First-principles data

- NbNiGe in Pnma: r²SCAN elastic compliance S11 at 0 K 4.63 1/TPa, elastic compliance S22 at 0 K 7.16 1/TPa, elastic compliance S33 at 0 K 5.29 1/TPa, elastic compliance S12 at 0 K -2.63 1/TPa, elastic compliance S13 at 0 K -0.15 1/TPa, elastic compliance S23 at 0 K -3.25 1/TPa
- tetragonal molybdenum dioxide: r²SCAN+U elastic compliance sum S11 + S12 at 0 K 2.66 1/TPa, elastic compliance S13 at 0 K -0.99 1/TPa, elastic compliance S33 at 0 K 2.86 1/TPa
- Al2CuAgTe4 in I-4: r²SCAN+rVV10 elastic compliance sum S11 + S12 at 0 K 17.1 1/TPa, elastic compliance S13 at 0 K -10.7 1/TPa, elastic compliance S33 at 0 K 27.5 1/TPa
- BaZnO2 (barium zincate) in P3121: r²SCAN elastic compliance sum S11 + S12 at 0 K 7.14 1/TPa, elastic compliance S13 at 0 K -3.64 1/TPa, elastic compliance S33 at 0 K 11.3 1/TPa
- ZnMgSi2P4 in I-4: r²SCAN elastic compliance sum S11 + S12 at 0 K 8.72 1/TPa, elastic compliance S13 at 0 K -4.86 1/TPa, elastic compliance S33 at 0 K 13.9 1/TPa
- ZrFeP in Pnma: r²SCAN elastic compliance S11 at 0 K 4.36 1/TPa, elastic compliance S22 at 0 K 5.14 1/TPa, elastic compliance S33 at 0 K 5.20 1/TPa, elastic compliance S12 at 0 K -1.86 1/TPa, elastic compliance S13 at 0 K -0.57 1/TPa, elastic compliance S23 at 0 K -1.67 1/TPa
- Ba4In2Te2S5 in P4/mbm: r²SCAN+rVV10 elastic compliance sum S11 + S12 at 0 K 13.5 1/TPa, elastic compliance S13 at 0 K -3.90 1/TPa, elastic compliance S33 at 0 K 14.9 1/TPa
- Nb3CaO6 in Immm: r²SCAN elastic compliance S11 at 0 K 5.21 1/TPa, elastic compliance S22 at 0 K 3.52 1/TPa, elastic compliance S33 at 0 K 3.65 1/TPa, elastic compliance S12 at 0 K -1.07 1/TPa, elastic compliance S13 at 0 K -1.31 1/TPa, elastic compliance S23 at 0 K -0.92 1/TPa
- Ni4CaO8 in R-3m: r²SCAN+U elastic compliance sum S11 + S12 at 0 K 3.07 1/TPa, elastic compliance S13 at 0 K -0.99 1/TPa, elastic compliance S33 at 0 K 8.22 1/TPa
- SrAl2Ge2 in P-3m1: r²SCAN elastic compliance sum S11 + S12 at 0 K 6.58 1/TPa, elastic compliance S13 at 0 K -1.52 1/TPa, elastic compliance S33 at 0 K 9.72 1/TPa
- CdLi2GeO4 in Pmn21: r²SCAN elastic compliance S11 at 0 K 8.71 1/TPa, elastic compliance S22 at 0 K 14.1 1/TPa, elastic compliance S33 at 0 K 9.45 1/TPa, elastic compliance S12 at 0 K -4.88 1/TPa, elastic compliance S13 at 0 K -3.05 1/TPa, elastic compliance S23 at 0 K -1.51 1/TPa
- Bi2Si3O9 in P63/m: r²SCAN elastic compliance sum S11 + S12 at 0 K 7.80 1/TPa, elastic compliance S13 at 0 K -3.05 1/TPa, elastic compliance S33 at 0 K 14.8 1/TPa